Simulation summary

compound	theory	N2 binding strength [kJ/mol]	CO2 binding strength [kJ/mol]	ρ_calc [g cm⁻³]	Df [Å]
Cu on B in OFF-type silica with 3 Ge	the DFT code (rVV10)	76.2	46.7	1.87	5.8